When Mg on Ga's site next to interstitial H in zinc-blende GaP (F-43m) (charge -1, spin 1/2, about Cs symmetry, nucleus: P with 1 H at 1.55 Å, 3 Ga at 2.34 to 2.49 Å and 1 Mg at 2.49 Å, 2.49 Å from the atom with the most spin) is calculated with PBEsol on HSE06 geometries (remark: this charge is never the stable one), the ∫(ρ↑ − ρ↓) dV over the atom's Voronoi cell is 0.134 electrons.
We ran PBEsol on HSE06 geometries on a substitutional Au dopant in alpha-Ge (at the measured lattice, charge 0, spin 1/2, about Cs symmetry, nucleus: Ge with 3 Ge at 2.41 to 2.47 Å and 1 Au at 2.48 Å, 3.89 Å from the atom with the most spin) (remark: sensitive to the k-mesh) and found that its ∫(ρ↑ − ρ↓) dV over the atom's Voronoi cell is 0.011 electrons.